First-principles data

Crystal & Symmetry & Case & Theory & Strain energy per atom [meV/atom] & Mean in-plane stress σ$_∥$ (positive = tensile) [GPa] \\
\hline
Sr5MgO6 & C2/m & +2% biaxial strain in the (100) plane & rigid-ion Morse (force field) & 4.831 & 2.397 \\